First-principles data

We ran r2SCAN ΔSCF on r2SCAN+rVV10 geometries on a surface Ti atom (bonded to 5 N, and to Br of the adsorbate; level with the adsorbate-free surface's top heavy atom) beside adsorbed atomic Br on pristine TiN(100) (surface coverage 0.86 nm⁻²) (remark: its lab check passed, but had no case like this; its calibration, in a metal, may not carry over) and found that its core-level Ti 2p3/2 binding energy (from the Fermi level, calibrated to one measured line) is 455.17 eV. When a surface Ti atom (bonded to 5 O, and to I of the adsorbate; 0.6 Å below the adsorbate-free surface's top heavy atom) beside reacted SiH2I2 (split into H2ISi (on O and Ti) and I (on Ti)) on bare, unpassivated (101) surface of the anatase polymorph of TiO2 (surface coverage 0.86 nm⁻²) is calculated with HSE06 ΔSCF on r2SCAN+rVV10 geometries (remark: its lab check passed, but had no case like this; its calibration, in a metal, may not carry over; other products may be lower; less sure for a transition metal in a compound), the core-level Ti 2p3/2 binding energy (from the vacuum level of the adsorbate-free surface, calibrated to one measured line) is 463.42 eV.